Computed values

* densified amorphous SiO2, reaction Si-O + H2O → Si-OH + H-O of one molecule with one Si-O bond, lowest found in a search over such bonds: rev-vdW-DF2 on r²SCAN+rVV10 geometries (remark: the same calculation in r2SCAN+rVV10 missed its lab check on reaction energies; the glass is a bond-switching model) E(product) − E(empty glass) − E(free molecule) -0.58 eV
* amorphous oxide of In and Zn in the atomic ratio 1:3, Zn atom (bonded to 4 O; 3.95 Å from the defect) at interstitial H (charge +1; as a hydroxyl; nearest metals Zn at 2.4 Å, Zn at 2.5 Å, Zn at 2.6 Å, In at 2.7 Å and Zn at 2.8 Å): DFT (r2SCAN) (remark: such values missed their lab check; a learned potential made the glass; includes a lasting rearrangement of the glass) ⁶⁷Zn quadrupolar coupling constant C_Q -13.0 MHz, asymmetry parameter of the nuclear quadrupole interaction 0.54
* dissociation of adsorbed SiBrI into SiBr* and I* on Si-terminated TaSi2(10-12): harmonic transition-state theory on optB88-vdW//rev-vdW-DF2 (remark: the same calculation in rev-vdW-DF2 missed its lab check on barriers; the surface itself rearranges) log10(k_rev/s⁻¹) at 300 °C, per site at unit coverages 4.8
* amorphous HfO2 between Ti3AlC(001) electrodes, added Si atom (bonded to 4 O at 1.61 to 1.66 Å; 3.2 Å into the amorphous HfO2 from the electrode's outer plane) at Si on Hf's site (3.2 Å into the amorphous HfO2 from the electrode's outer plane) in a stack: r²SCAN ΔSCF (remark: atoms' shifts narrowly missed their lab check; one small model of the interface; the stack's own moments are left out; the oxide's binding energies are probably too high) Si 2p core-level binding energy referenced to EF and calibrated against one experimental peak 103.81 eV
* clean Ru(0001) vs. amorphous Al2O3 with 7.2 OH/nm², initial uptake of isopropoxodimethylaluminium after the inhibitor acetic acid (100 Pa; a full layer wherever it stays), precursor pressure at the surface 10 Pa: transition-state theory on rev-vdW-DF2//r²SCAN+rVV10 (no better than guessing on published processes) (remark: this method missed its lab check on sticking probabilities; first steps on ideal surfaces, not a film's selectivity; one patch of a glass that a learned potential made; the limits are for a further step that takes 1 s or no time; the slab has a lower form; this approach missed its lab check on selectivity; uptake on Al2O3 may be too low; uptake on Ru(0001) may be too low) lower bound on the uptake rate on Ru(0001) relative to that on Al2O3 at 150 °C, as log10 5.3, lower bound on the uptake rate on Ru(0001) relative to that on Al2O3 at 250 °C, as log10 4.9, lower bound on the uptake rate on Ru(0001) relative to that on Al2O3 at 350 °C, as log10 3.8, upper bound on log10 of the uptake-rate ratio, Ru(0001) to Al2O3, at 150 °C 7.6, upper bound on log10 of the uptake-rate ratio, Ru(0001) to Al2O3, at 250 °C 6.8, upper bound on log10 of the uptake-rate ratio, Ru(0001) to Al2O3, at 350 °C 5.4
* otherwise clean Si(001)-2×1, with one C atom just under the site, reaction PH2* → PH* + H* (decomposition of an adsorbed fragment; the group's H moves to a surface Si atom that is three or more bonds from its site, and its P atom bonds to a surface Si atom that is two bonds from its site) at the two atoms of one dimer (Si-PH2 and Si-H), 2.36 nm² cell: r²SCAN+rVV10 (remark: the initial surface has a lower form) zero-point energy correction to the reaction energy 0.02 eV
* Re in the Σ5 (001) twist grain boundary of BCC Mo, 0.99 nm² per solute atom: RPBE (remark: the same calculation in r2SCAN missed its lab check) impurity segregation energy from substitutional solution in bulk molybdenum, energetically most favourable site (negative if bound) -0.43 eV
* hydroxylated α-Al2O3(0001), with 15.3 bridging OH per nm², band of the O-H stretch of OH bonded to two Al (the lower in wavenumber of 2 such; one mode per cell) at the reacting site before the step O-H* + SiMe3Cl → O-SiMe3* + HCl, 1.4 nm² cell: HSE06-D3(BJ) (remark: such values missed their lab check in r2SCAN+rVV10) harmonic frequency 3877 cm-1
* perovskite modification of SrTiO3, (111) film at +3% biaxial strain, space group Cc, pseudocubic axes a ≤ b ≤ c: r²SCAN+rVV10 (remark: not checked against measurements) lattice constant a 3.957 angstrom, lattice constant b 3.960 angstrom, cell length c 3.960 angstrom, unit-cell volume per formula unit (V/Z) 61.98 Å^3, mean interoctahedral B–X–B bond angle 170.5 degrees, maximum deviation of the cell angles from 90° 1.6 degrees
* Ni adatom on Ni-terminated δ-Ni2Si(100), most stable bulk-truncated termination: PBEsol + transition-state theory with r²SCAN vibrations (remark: the same calculation in r2SCAN missed its lab check on pure metals' adatoms) log10 D of the defect itself, not weighted by its concentration, in cm²/s at 300 °C along [010] -12.0, lg(δD) for surface mass transport parallel to [010], δD in cm³/s, T = 100 °C, stoichiometric crystal -31.3, lg(δD) for surface mass transport parallel to [010], δD in cm³/s, T = 300 °C, stoichiometric crystal -23.8, lg(δD) for surface mass transport parallel to [010], δD in cm³/s, T = 400 °C, stoichiometric crystal -21.7
* amorphous oxide of Ga and Zn in the atomic ratio 2:1, Ga atom (bonded to 4 O at 1.82 to 1.86 Å), no defects, quench #2: r²SCAN with semicore states (remark: such values missed their lab check; a learned potential made the glass) ⁷¹Ga quadrupole coupling C_Q (eQV_zz/h) 8.2 MHz
* OH-terminated amorphous InGaZnO4 (6.9 OH nm⁻²), surface O atom (bonded to H and 2 Zn, and to Si of the adsorbate; 1.7 Å below the adsorbate-free surface's top heavy atom) beside intact adsorbed SiCl4, adsorbed at an areal density of 0.86/nm²: r²SCAN on r²SCAN+rVV10 geometries (remark: one small patch, and a learned potential made the glass; the surface is metastable, as it has a lower form; at best metastable, as a reacted form is lower) Bader atomic charge q(O) in the electronic ground state -1.43 e, atoms-in-molecules (AIM) charge on O with the core vacancy present and its charge counted -0.92 e